Simulation summary

At the r2SCAN level, the (201) face of Ca₈Mg₈SiO₄(AsO₄)₇F₈ [C2] (remark: may be polar) shows a surface energy of 0.8 J/m^2.

At the r2SCAN+rVV10 level, the (331) face of zirconium zinc nitride Zr₄Zn₂N [Fd3̄m] shows a surface energy of 2.3 J/m^2.

At the r2SCAN level, the (1̄11) face of barium strontium chromium oxide BaSr₇Cr₈O₃₂ [P1] (spin-restricted) shows a surface energy of 0.4 J/m^2.

At the r2SCAN+D4 level, the (301) face of BiSbS₃ [Pnma] shows a surface energy of 0.3 J/m^2.

At the r2SCAN+rVV10 level, the (21̄1̄3) face of CrSe₇F₄₈ [R3̄] (spin-restricted) shows a surface energy of 0.1 J/m^2.

According to r2SCAN, the (112̄2) face of Hf-Ni-Sn compound Hf₅NiSn₃ [P6₃/mcm] (spin-restricted) has a surface energy of 1.6 J/m^2.

According to r2SCAN, the (01-15) surface of PbGaO2 [R-3m] has a surface energy of 0.1 J/m^2.

At the r2SCAN level, the (211) face of Rh-Ta-Ga compound Rh₂TaGa [Fm3̄m] shows a surface energy of 1.6 J/m^2.

According to r2SCAN, the (211) surface of CeIr2 [Fd-3m] has a surface energy of 1.9 J/m^2.

According to LDA, the (110) face of tungsten silicide W₃Si₄ [I4/mmm] has a surface energy of 2.6 J/m^2.

At the r2SCAN+rVV10 level, the (102) surface of Hg4Te3Se [I-42m] shows a surface energy of 0.3 J/m^2.

At the r2SCAN level, the (010) face of In₈GeSi₇O₂₈ [Cm] shows a surface energy of 1.4 J/m^2.